DFT results

We ran GGA-PBEsol on InZr3N2 (P63/mmc) and found that its heat of formation is -1.44 eV atom⁻¹.
We ran r²SCAN on Al$_{3}$Hf$_{5}$N (P6$_{3}$/mcm) and found that its heat of formation is -0.74 eV atom⁻¹.
When MnCu$_{16}$Y$_{7}$O$_{32}$ (C2) is calculated with r2SCAN+U, the heat of formation is -1.82 eV atom⁻¹.
We ran r²SCAN on TaSc$_{4}$N$_{5}$ (I4/m) and found that its heat of formation is -2.04 eV atom⁻¹.